First-principles data

Calculations on the reaction Ru(C2H5)Cp(CO)2* → Ru(C2H5)Cp(CO)* + CO* on Ru(0001) precovered with 3.1 C2H5 per nm² (1.59 nm² cell) with RPBE//rev-vdW-DF2 (remark: the barrier may be too high, as the path starts above the reactants' lowest state; the reactant is unbound in this method, so this means little) yield an activation energy from the adsorbed reactant of 0.49 eV. Calculations on the reaction [C2H3O2]* + HfCpCl3 → Cl* + [C2H3O2]Hf(C5H5)Cl2 (HfCpCl3 = trichloro(cyclopentadienyl)hafnium) at a full inhibitor layer of acetic acid (bound by AcOH + OH* → C2H3O2* + H2O; 3.4 per nm²) on amorphous SiO$_2$ with 4.1 OH per 100 Å² of surface (1.45 nm² cell, gas at 10 Pa) with transition-state theory on r²SCAN+rVV10 (remark: not checked against measurements; an unconfirmed saddle; one patch of a glass that a learned potential made; the slab has a lower form; with estimated vibrations) yield a log10(net TOF / s⁻¹) at 150 °C, without competing reactions of -5.3, a log10(net TOF / s⁻¹) at 250 °C, without competing reactions of -4.8 and a log10(net TOF / s⁻¹) at 350 °C, without competing reactions of -4.4. With r²SCAN + transition-state theory with r²SCAN vibrations, we obtain for LuSi in Cmcm, #63 (0.2 at.% excess Si) (remark: this method missed its lab check on diffusion in compounds; a lower path may exist) a diffusion activation energy Q of Si in the c direction at 300 °C (net atomic transport, not tracer) of 2.13 eV, a lg D of Si parallel to c at 100 °C, mass-transport diffusivity rather than tracer diffusivity, D in cm² s⁻¹ of -35.0, a lg D of Si parallel to c at 300 °C, mass-transport diffusivity rather than tracer diffusivity, D in cm² s⁻¹ of -25.0, a lg D of Si parallel to c at 400 °C, mass-transport diffusivity rather than tracer diffusivity, D in cm² s⁻¹ of -22.2, a pre-exponential factor of the net-transport (non-tracer) diffusion coefficient of Si along the c axis of 5e-07 cm²/s and an activation volume for net-transport (non-tracer) diffusion of Si along the c axis of 1.18 atomic volumes. Calculations on a Sn$_{\mathrm{Si}}$ center in MnP-type NiSi with r²SCAN (remark: not checked against measurements) yield a minimum principal component of the elastic dipole tensor (positive = expansive) of 9.8 eV, a P$_2$, elastic dipole tensor eigenvalue with P$_1$ ≤ P$_2$ ≤ P$_3$ (positive for expansion) of 11.2 eV and a largest principal value of the elastic dipole tensor (positive for lattice expansion) of 12.2 eV.